According to PBEsol, a tin atom occupying a tantalum lattice site (Sn(Ta)) in intermetallic TaPd2 in Immm (site fraction 1/9) has a DOS within ~0.4 eV of E_F of 0.586 states/eV per atom.
At the r2SCAN level, Zr4NiPtGe2Si2 in Cm shows a DOS within ~0.4 eV of E_F of 0.463 states/eV per atom, a Voigt–Reuss–Hill shear modulus of 82.52 GPa, an aggregate Young's modulus Y (VRH) of 211.6 GPa, an enthalpy of mixing ΔH_mix from the C2/m end members Zr2NiGeSi and Zr2PtGeSi of 5.396 meV/atom, an isotropic Poisson ratio (VRH) of 0.282 and a longitudinal sound velocity v_l (polycrystalline) of 5.816 km/s.
At the r²SCAN+D3(BJ)-ATM level, a neutral aluminum antisite on the copper site (Al(Cu)) (site 1 of 2) in intermetallic CaCu6Al6 in C2/m (periodic cell with 26 atoms) shows a DOS within ~0.4 eV of E_F of 0.239 states/eV per atom.
According to AM05, Pd substituting for Ni (site 3 of 3) in Pt6Ni5P in Immm (20% Pd) has a DOS within ~0.4 eV of E_F of 1.317 states/eV per atom, a DOS spin polarization near E_F of -35.11 %, a total magnetic moment per cell of 3.486 Bohr magnetons and a highest spin moment of any atom of 0.706 Bohr magnetons.